DFT (PBEsol) gives Sr5Sn2Bi in I4/mcm an elastic shear modulus of 21 GPa and a modulus of elasticity of 51 GPa.
hybrid DFT (HSE06) predicts that monoclinic PbSi₂₉N₄₀ in Pm has a theoretical band gap of 4.2 eV.